Formula; Method; Shortest distance across [Å]; Interface dipole [eV]
Pm-3m LiTl(110) on I-42d CuInTe2(110); r²SCAN+rVV10; 2.69; -0.89
Pm-3m TbHg(110) on Pnma SrCaSi(001); r²SCAN+rVV10; 2.87; 1.46
Ta₂Se₃(101̄) on top of Sm₂O₂S(0001); r²SCAN+rVV10; 2.10; 1.16
R-3m LiPb(11-20) on F-43m ErNiSb(110); r²SCAN+rVV10; 2.73; 0.15